substitutional Zn on an Hf site near the amorphous HfO2/amorphous InGaZn4O7 interface, 1.0 Å from interface 2 in a-HfO2, coordinated by 7 O; HISS (remark: one site in one model; a metastable level in HSE06; involves a charge at which the stack's own anions bond to each other; the same calculation in HSE06 missed its lab check); ε(0/-1) − E_VBM, a-InGaZn4O7 2.84 eV